Simulation summary

B3LYP gives CuFeC2O6 in R-3 a calculated bandgap energy of 0.89 eV.
PBE0@PBE gives ordered SrTe0.75Se0.25 in Pm-3m a calculated bandgap energy of 3.20 eV.